crystal & space group & case & functional & remark & result \\
\hline
La3MnGaS7 & P63 & neutral O interstitial, 24-atom cell & HSE06 hybrid DFT & not the ground state & theoretical max. energy gap near E$_{F}$ 2.694 eV; theoretical energy gap between occupied and unoccupied states 2.694 eV; net μ$_{spin}$ per cell 10 Bohr magnetons; highest spin moment of any atom 4.445 Bohr magnetons \\
ScIn$_{6}$GaN$_{8}$ & C2/m, No. 12 & point defect $\mathrm{Sc_{In}}^{0}$ (site 3 of 3), calculated in a cell of 32 atoms & HSE06 hybrid DFT & - & theoretical max. energy gap near E$_{F}$ 1.455 eV; theoretical energy gap between occupied and unoccupied states 1.455 eV \\